* lanthanum zinc germanide LaZn₃Ge [Cm], on the lattice of LaAu3Ge: BEEF-vdW (remark: doubtful: it relaxed to a cell whose proportions differ from the given one's by over 8%) electronic density of states near the Fermi level (within about 0.2 eV) 0.589 states/eV per atom
* LiZn2GaO4 [I-42m]: HSE06 atomic volume 11.4 A^3/atom
* AgRhS2 [R-3m]: HISS (remark: without LO-TO splitting) highest Γ-point phonon frequency 424 cm-1
* Sn2Ge3SiN8 [R3m], +1.5% uniaxial strain along [0001]: r²SCAN (remark: without LO-TO splitting) highest Γ-point phonon frequency 891 cm-1